compound & symmetry & theory & remark & excess enthalpy over a mechanical mixture of Fm-3m CdO and Fm-3m BaO [meV/atom] \\
\hline
barium cadmium oxide BaCd$_3$O$_4$ & Pm-3m & DFT (LDA) & doubtful: the cell and its end members may not have kept one structure & 196.1 \\
barium cadmium oxide BaCdO$_2$ & P4/mmm & PET-OMAD-S (machine-learned potential) & doubtful: the cell and its end members may not have kept one structure & 201.4 \\